Calculated properties

Task: estimate the HSE06 on r2SCAN geometries result for an O atom (bonded to 1 In, 1 Ga and 2 Zn; to 1 Ga and 2 Zn without the defect; 3.66 Å from the defect) at an O vacancy holding one H (charge +1; as H on metal; the missing O was bonded to 1 In, 2 Ga and 1 Zn; nearest metals Ga at 1.7 Å, In at 2.5 Å, Ga at 2.6 Å, Zn at 2.7 Å and Ga at 3.4 Å) in low-density amorphous structure of InGaZnO4 at 5.53 grams per cubic centimetre (remark: such values missed their lab check; a learned potential made the glass).
Answer: NQCC C_Q for ¹⁷O 5.37 MHz